DFT results

Co2GaSbTa2 in P-4m2, #115; HSE; computed bandgap energy: 1.0 eV